First-principles data

| crystal | symmetry | theory | remark | B_0 [GPa] |
|---|---|---|---|---|
| Ba3O | Cmme, no. 67 | MACE-MPA-0 (machine-learned potential) | - | 9 |
| Ga2InAs2Sb | P3m1, no. 156 | DFT (PBEsol) | doubtful: differences from other cells or methods may come from unequal k-meshes, smearings or other settings | 58 |
| HfScIr2 | Pm-3m, no. 221 | DFT (PBEsol) | - | 191 |
| LaFI2 | P6_3/mmc, no. 194 | SevenNet-l3i5+D3(BJ) (machine-learned potential) | - | 25 |